{"formula": "Ba2RhPaO6", "sg": "Fm-3m", "xc": "hybrid DFT (HSE06)", "calculated lowest direct bandgap [eV]": 3.86, "calculated band gap in the presence of spin-orbit coupling [eV]": 3.75, "calculated spin-orbit-corrected direct band-gap energy [eV]": 3.84}
{"formula": "BiAuSe", "sg": "P3m1", "xc": "r²SCAN+rVV10", "Fermi-level density of states g(E_F) in the presence of SOC [per eV per atom]": 0.31}